Computed values

When D019 Ti<sub>3</sub>Al ((11-20) biaxial strain, ε = -0.5%) is calculated with DFT-PBEsol, the strain energy per atom is 0.503 meV per atom and the mean biaxial stress (tension positive) is -1.078 GPa. When Na<sub>2</sub>IrF<sub>6</sub> [P-31m] (external pressure of 15 GPa) is calculated with rev-vdW-DF2, the V/N is 11.0 Å³/atom.